Calculated properties

We ran AM05 on InTaTe$_{4}$ (P2/c) and found that its E$_{f}$ is -0.13 eV/atom. When Au$_{2}$HgSiSe$_{2}$Te$_{2}$ (Fmm2) is calculated with PET-MAD-S 1.6 (machine-learned potential), the E$_{f}$ is -0.09 eV/atom. We ran r2SCAN meta-GGA on FrCu3S2 (P-3m1) and found that its E$_{f}$ is -0.61 eV/atom. We ran N12 on BaRhAs2 (R-3m) and found that its E$_{f}$ is -0.74 eV/atom. When In$_{3}$Ga$_{3}$NPSb$_{4}$ (Pmm2) is calculated with HSE06 hybrid DFT, the E$_{f}$ is -0.07 eV/atom. When Zn$_{2}$PBr (P$\bar{4}$m2) is calculated with r2SCAN meta-GGA, the E$_{f}$ is -0.60 eV/atom. We ran optB86b-vdW on PbGeAs$_{2}$ (I$\bar{4}$2d) (remark: doubtful: it includes the strain energy of another functional's geometry) and found that its E$_{f}$ is 0.12 eV/atom. We ran r2SCAN meta-GGA on NbTi$_{2}$SiC$_{4}$ (P3m1) and found that its E$_{f}$ is -0.21 eV/atom. We ran BEEF-vdW on BAlNAs (R3m) and found that its E$_{f}$ is -0.13 eV/atom. When Y3OsZn2 (P4/mmm) is calculated with PET-OMat-S (machine-learned potential), the E$_{f}$ is -0.33 eV/atom. When InGa$_{2}$BAs$_{4}$ (R3m) is calculated with DFT-LDA, the E$_{f}$ is -0.04 eV/atom. We ran MACE-MPA-0 (machine-learned potential) on ScY$_{2}$LuO$_{6}$ (P3m1) and found that its E$_{f}$ is -3.64 eV/atom. We ran optPBE-vdW on CoAl2 (I4/mmm) and found that its E$_{f}$ is -0.42 eV/atom. We ran r2SCAN+rVV10 on Re$_{2}$GaC (R3m) and found that its E$_{f}$ is 0.33 eV/atom. When ordered Ga$_{0.5}$Al$_{0.5}$P$_{0.25}$Sb$_{0.75}$ (Amm2) is calculated with r2SCAN+D4, the E$_{f}$ is -0.27 eV/atom. When K$_{3}$In$_{2}$Br$_{5}$ (I4/mmm) is calculated with BLYP, the E$_{f}$ is -1.72 eV/atom.